First-principles data

Crystal & Space group & Theory & Remark & Energy of mixing from Ta2IrCo2 and V2IrCo2 in the P4/mbm structure [meV/atom] \\
\hline
TaV$_3$Ir$_2$Co$_4$ & Amm2, no. 38 & SCAN+rVV10 & doubtful: it includes the strain energy of another functional's geometry & 22.52 \\